Simulation summary

oxygen on the Ir(111)-supported Rh monolayer following 10 L O<sub>2</sub> exposure at 450 K by kinetic Monte Carlo on r2SCAN (VASP) => oxygen coverage 0.22 ML
O/Ac(111) at -3% strain by PET-MAD (a learned potential) => O adatom adsorption energy (1/4 ML) -6.37 eV, differential O chemisorption energy (1/4 → 1/2 ML) -6.24 eV, E<sub>ads</sub>(O) from 1/2 to 1 ML -6.16 eV, perpendicular stretch frequency ν<sub>⊥</sub> of O adatoms at 1/4 ML 308 cm⁻¹
Σ9(221) grain boundary in Ir with H in hole 1 and its roomy atom taken out by PET-MAD (a learned potential) => energy of segregation per defect -1.06 eV, GB energy 0.797 J m⁻², excess volume per unit grain boundary area 0.491 angstrom
B_Si at the a-Ti<sub>0.33</sub>Si<sub>0.67</sub>/Si contact (plane 3, site 1, 4 Si neighbours, sample 4) by r2SCAN (VASP, relaxed) => energy change on segregation from the bulk -0.352 eV, change in n-type Schottky barrier height 0.696 eV, volume expansion caused by the dopant -9.75 Å3
C hopping along O-Si⁴⁺-O in amorphous SiO2 with an oxygen vacancy (around 126: Si-O-Si 162° and 131°) at +1.0% strain by HSE06 (CP2K, on relaxed structures, arrangements: 3) => formation energy with respect to the atom in crystalline silicon 3.67 eV, reaction energy of the hop -0.904 eV
B hopping along Si²⁺-N(for O)-Ge(for Si⁴⁺) at a Si(001)/SiO2 interface, model B (across 26: Si-O-Si 153°) at +7.5% strain by HSE06 (CP2K, on relaxed structures) => reaction energy of the hop -0.376 eV, migration barrier 2.04 eV
W Σ17(410) GB with interstitial F at site 1 by PET-MAD (a learned potential) => energy of segregation per defect -4.24 eV, excess volume per unit grain boundary area 0.494 angstrom
chemisorbed oxygen on Ni(111) by HSE06 (our DFT code) => O adatom adsorption energy (1/4 ML) -2.23 eV, differential O chemisorption energy (1/4 → 1/2 ML) -0.701 eV, work function change at 1/4 ML 1.42 eV
As-doped a-Ti<sub>0.50</sub>Si<sub>0.50</sub>/Si contact sample 10 (dopant on Si site 2, layer 1, coordination: 2 Ti + 2 Si) by HSE06 (VASP, unrelaxed) => energy change on segregation from the bulk -0.868 eV, change in n-type Schottky barrier height -0.332 eV
AlF + H<sub>3</sub>Si–PH<sub>2</sub> insertion reaction by CCSD(T) at the basis limit => entrance-channel well depth 9.19 kJ/mol, insertion barrier height 104.86 kJ/mol, energy of reaction -82.53 kJ/mol
a (11-23) grain boundary in Ru with its roomy atom taken out by PET-MAD (a learned potential) => energy of segregation per defect -1.82 eV, GB energy 1.88 J m⁻², excess volume per unit grain boundary area 0.280 angstrom
S in a void on the film side of the a-Ti<sub>0.62</sub>(Si,Ge)0.38/Si<sub>0.5</sub>Ge<sub>0.5</sub> interface (sample 3, site 1, coordinated by 2 Ti, 3 Ge and 2 Si) by r2SCAN (VASP, relaxed) => energy change on segregation from the bulk -1.24 eV, change in n-type Schottky barrier height -0.157 eV, volume expansion caused by the dopant 8.90 Å3
Si⁰–Si²⁺–O diffusion pathway for lithium in the +1 charge state at the interface between (001) silicon and SiO<sub>2</sub> (model A, entry 20: Si–Si = 2.36 Å, Si–O–Si = 139°) by PET-MAD (a learned potential) => reaction energy of the hop -1.16 eV, migration barrier 0.195 eV
silicon contacted by amorphous Ti<sub>0.50</sub>Si<sub>0.50</sub> (wide sample 1) with P in place of Si at site 1 of plane 3 (4 neighboring Si atoms) by HSE06 (our DFT code, unrelaxed) => energy change on segregation from the bulk -0.308 eV, change in n-type Schottky barrier height -0.240 eV
a (11-22) grain boundary in Ru with S in hole 2 and its roomy atom taken out by PET-MAD (a learned potential) => energy of segregation per defect -1.33 eV, GB energy 0.262 J m⁻², excess volume per unit grain boundary area 0.645 angstrom
In for Ge in the film (site 17, with 5 Ti, 1 Ge and 3 Si as neighbours) at a contact of amorphous Ti0.50(Si,Ge)0.50 on Si0.5Ge0.5, wide sample 3 by a tunnelling model on HSE06 (VASP, unrelaxed) => log₁₀(ρ<sub>c</sub> in Ω·cm²) -8.79
O2 on Ir(111), with oxygen at 1/2 ML by the mean of r2SCAN and BEEF-vdW => E<sub>a</sub> for O<sub>2</sub> dissociation 0.48 eV, adsorption energy of dissociatively adsorbed O<sub>2</sub> -1.17 eV, surface work function φ prior to O<sub>2</sub> adsorption 6.22 eV
Sb_Si at the a-Ti<sub>0.50</sub>Si<sub>0.50</sub>/Si contact (plane 3, site 1, 4 Si neighbours, sample 17) by r2SCAN (VASP, relaxed, force limit: 0.015, k points: 4, spin orbit: False) => energy change on segregation from the bulk -0.332 eV, change in n-type Schottky barrier height -0.414 eV, volume expansion caused by the dopant 9.57 Å3
substitutional C on Si site 11, coordinated by 4 Ti and 3 Si, on the film side of the interface between Si and amorphous Ti<sub>0.50</sub>Si<sub>0.50</sub> (wide sample 5) by r2SCAN (VASP, relaxed) => energy change on segregation from the bulk -0.851 eV, change in n-type Schottky barrier height 0.0542 eV, volume expansion caused by the dopant -1.18 Å3
Al(SiH<sub>3</sub>) + H<sub>3</sub>Si–SiH<sub>3</sub> insertion reaction by CCSD(T) (PySCF, jul-cc-pV(D+d)Z) => insertion barrier height 62.58 kJ/mol, ΔE<sub>ST</sub> of the inserting species 137.40 kJ/mol
Ga(CH<sub>3</sub>) + H<sub>3</sub>CH<sub>2</sub>Si–PH<sub>2</sub> insertion reaction by CCSD(T) (PySCF, basis: jun-cc-pV(T+d)Z, threshold: 0.0001) => entrance-channel well depth 12.16 kJ/mol, energy of reaction -89.93 kJ/mol
Ga_Si at the a-Ti<sub>0.50</sub>Si<sub>0.50</sub>/Si contact (plane 3, site 1, 4 Si neighbours, sample 2) by HSE06+SOC => energy change on segregation from the bulk -1.31 eV, change in n-type Schottky barrier height 0.256 eV
Σ3(112) Mo grain boundary co-doped with C and S at interstitial positions 1 and 2, respectively (2-fold cell) by LDA (CP2K, on a learned potential's structure) => resistance-area product 1.246 fΩ m²
Ga for Si in plane 3 (site 1, with 4 Si as neighbours) at a contact of amorphous Co0.50Si0.50 on Si, sample 3 by a tunnelling model on r2SCAN (our DFT code, unrelaxed, k points: 4) => log₁₀(ρ<sub>c</sub> in Ω·cm²) -9.34
C hopping along O-Si⁴⁺-S(for O) at a thick Si(001)/SiO2 interface, model A (around 18: Si-O-Si 136° and 129°) at +6.0% strain by PET-MAD (a learned potential) => formation energy with respect to the atom in crystalline silicon 4.25 eV, migration barrier 1.41 eV
O hopping along Sn(for Si⁰)-Si³⁺-CH2(for O) at a Si(001)/SiO2 interface, model A (entry 2: Si-Si 2.33 Å, Si-O-Si 124°) by PET-MAD (a learned potential) => reaction energy of the hop 1.63 eV, migration barrier 3.95 eV
oxygen on the Pt(111)-supported Ru monolayer following 300 L O<sub>2</sub> exposure at 450 K by kinetic Monte Carlo on r2SCAN (VASP, hop ceiling: 10) => oxygen coverage 0.81 ML
O adlayer on a monolayer Rh film atop Pd on Ir(111) under an imposed strain of +6% by the mean of r2SCAN and BEEF-vdW => O adatom adsorption energy (1/4 ML) -2.70 eV, differential O chemisorption energy (1/4 → 1/2 ML) -1.92 eV, work function change at 1/4 ML 0.24 eV, perpendicular stretch frequency ν<sub>⊥</sub> of O adatoms at 1/4 ML 374 cm⁻¹, energy to exchange the top two layers with adsorbed oxygen 0.008 eV per atom
a-Ti<sub>0.50</sub>(Si,Ge)0.50/Si<sub>0.5</sub>Ge<sub>0.5</sub> (contact sample 22, dopant: C on Ge, plane 4, site 3, NN: 2 Ge, 2 Si) by PET-MAD (a learned potential, unrelaxed) => energy change on segregation from the bulk 0.159 eV
Sb-doped a-Co<sub>0.50</sub>Si<sub>0.50</sub>/Si contact sample 2 (dopant on Si site 3, layer 1, coordination: 4 Co + 2 Si) by r2SCAN => volume expansion caused by the dopant 9.54 Å3, residual energy (dopant removed) 0.00026 eV, magnitude of the irreversible volume change left after dopant removal 0.0085 Å3
chemisorbed O on 1 ML Ir/Pd(111) by PET-MAD (a learned potential) => O adatom adsorption energy (1/4 ML) -3.59 eV, differential O chemisorption energy (1/4 → 1/2 ML) -2.87 eV, E<sub>ads</sub>(O) from 1/2 to 1 ML -1.56 eV, perpendicular stretch frequency ν<sub>⊥</sub> of O adatoms at 1/4 ML 491 cm⁻¹
the insertion of Si(OH)(NH2) into H3Si-PH2 by MP2 (PySCF) => entrance-channel well depth 8.52 kJ/mol, insertion barrier height 79.24 kJ/mol, energy of reaction -122.95 kJ/mol